{"formula": "Ag1 Cd1 Li2", "case": "thin (110)-oriented layer, thickness of about 9 Å, with substitution of the outermost Ag by Hg", "xc": "DFT (PBEsol)", "average DOS within approximately ±0.2 eV of the Fermi level [states/eV per atom]": 0.421}
{"formula": "Ga3 Ti1", "sg": "#221", "xc": "r2SCAN meta-GGA", "average DOS within approximately ±0.2 eV of the Fermi level [states/eV per atom]": 0.516, "average Fermi velocity [10⁵ m/s]": 6.154}